DFT results

ωB97M-V//ωB97X-D3(BJ) gives gaseous Pd(PF3)2 (name: bis(trifluorophosphine)palladium) a Pd 4d character of the vertically ionized orbital of 64 %, a P 3p character of the vertically ionized orbital of 11 %, a P 3s character of the vertically ionized orbital of 8 %, a Pd 5s character of the vertically ionized orbital of 8 %, a F 2p character of the vertically ionized orbital of 4 % and a √⟨r²⟩ of the orbital emptied upon vertical ionization of 1.4 Å.
ωB97M-V//ωB97X-D3(BJ) gives gaseous Pd(CO) (name: carbonylpalladium) a Pd 4d character of the vertically ionized orbital of 70 %, a C 2s character of the vertically ionized orbital of 10 %, a Pd 5s character of the vertically ionized orbital of 8 %, a C 2p character of the vertically ionized orbital of 6 %, a fraction of the orbital vacated by vertical ionization not spanned by the occupied free-atom shells of 6 % and a √⟨r²⟩ of the orbital emptied upon vertical ionization of 1.3 Å.